Within r2SCAN+rVV10, a surface Ge atom (bonded to 3 Ge, and to Cl of the adsorbate; 0.5 Å below the adsorbate-free surface's top heavy atom; one of 2 alike) beside reacted Cl2 (split into 2 × Cl (on Ge)) on adsorbate-free Ge(100) with buckled Ge-Ge dimers in a p(2×2) arrangement (surface coverage 0.78 nm⁻²) (remark: other products may be lower) is found to have a d_min(Ge–Ge) of 2.46 Å, a d_max(Ge–Ge) of 2.53 Å and a germanium–chlorine bond distance to the adsorbate of 2.18 Å.